crystal; space group; method; formation enthalpy [eV per atom]
Zn7S3Te2Se2; Imm2; r²SCAN; -0.78